DFT results

An O atom (neighbours Ga at 1.77 Å (which has 4 O), Ga at 1.79 Å (4 O); 2.46 Å from the defect) at an O vacancy (charge 0; the missing O was bonded to 1 In, 2 Ga and 1 Zn; nearest metals Ga at 1.6 Å, In at 2.1 Å, Ga at 2.2 Å, Zn at 2.5 Å and Ga at 2.9 Å) in amorphous InGaZnO4 of low density (4.75 g/cm³) was studied in LAK with a full core hole on r2SCAN geometries (remark: such values missed their lab check; a learned potential made the glass), where its E_onset(with defect) − E_onset(without defect) for the same atom's O K-edge absorption equals -1.08 eV and its O K-edge absorption centroid shift relative to the same atom without the defect equals -0.27 eV.